Zr solute at the fcc Cu Σ5 (001) twist grain boundary, preferred segregation site, areal solute density 1/0.64 nm⁻²; r2SCAN meta-GGA; shortest Zr-Cu distance from the solute: 2.70 Å; Bader charge of the Zr solute: 1.58 e; Voronoi volume of the Zr solute: 14.5 Å³